First-principles data

According to DFT-PBEsol, a Cr-on-Fe substitution (Cr_Fe) in Fe4 Pd5 (space group #139) (1 in every 12 substituted) (remark: doubtful: the result may have an error that comes from the set-up or the analysis) has a substitutional energy of 0.81 eV.
According to DFT-PBEsol, a Mn-on-Ag substitution (Mn_Ag) in Ag2 Mg1 Se4 Sn1 (space group #121) (1 in every 10 substituted) has a substitutional energy of 0.15 eV.
According to optB86b-vdW, Ta substituting for Yb in YbOs2 (space group P63/mmc) (1 in 12) (remark: doubtful: it includes the strain energy of another functional's geometry) has a substitutional energy of 0.45 eV.
According to PET-OMat-S (machine-learned potential), an Au-on-Pd substitution (Au_Pd) in Co3 Pd1 (space group #123) (1 in every 8 substituted) has a substitutional energy of 0.32 eV.
At the r2SCAN+SOC level, a K-on-Hf substitution (K_Hf) in Hf1 Si1 W1 (space group #62) (1 in every 8 substituted) (remark: doubtful: it includes the strain energy of another functional's geometry) shows a substitutional energy of 5.71 eV.
According to PET-OMAD-S (machine-learned potential), a Sb-on-Sn substitution (Sb_Sn) (site 1 of 3) in Ga3 Mg1 Sn4 Sr2 (space group #21) (1 in every 12 substituted) (remark: doubtful) has a substitutional energy of 0.10 eV.
According to optPBE-vdW, Sb substituting for As in AsP3 (space group Cm) (1 in 12) has a substitutional energy of 0.28 eV.
According to MACE-MPA-0 (machine-learned potential), Sn substituting for Ge (next to 2 Ge, 2 Ni and 4 Pd) in Pd3NiGe4 (space group Pm) (1 in 16) has a substitutional energy of 0.12 eV.